First-principles data

HSE06-D3(BJ)//r2SCAN+rVV10 with a CCSD(T) cluster correction gives the etch step (*Ge)2(*GeH)GeH + Br(g) → (*Ge)2(*GeH)Ge• + HBr(g) (Br• taking H) on Ge(100)-(2×1), with one H on each dimer atom (1.28 nm² cell) (remark: not checked against measurements; the path is probably at a poor site) an energy required to desorb the volatile reaction product of 0.22 eV.

rev-vdW-DF2//r2SCAN+rVV10 gives the reaction Hf(OCH3)* + 3 F* → HfF3(OCH3)(g) at the added Hf atom (originally bonded to 6 F) on (100) HfF$_{4}$ with one additional HfF$_{4}$ unit (1.52 nm² cell) (remark: not checked against measurements) an etch product desorption energy of 1.55 eV.

PBEsol predicts that amorphous solid Mo$_{45}$N$_{30}$O$_{25}$ (melt-quenched) (remark: a learned potential made the glass) has a shortest O–O distance of 2.33 Å, a minimum O–N pair distance r$_{min}$ of 2.28 Å, a minimum O–Mo pair distance r$_{min}$ of 1.78 Å, a shortest N–N distance of 2.45 Å, a minimum N–Mo pair distance r$_{min}$ of 1.82 Å and a shortest Mo–Mo distance of 2.28 Å.

r2SCAN with HSE06 band edges gives K on Ca's site in CaF2 (Fm-3m) (with the pure elements as reservoirs) (remark: not checked against measurements) a formation energy with the Fermi level at midgap of 4.33 eV and a most stable charge state with the Fermi level at midgap of -1 e.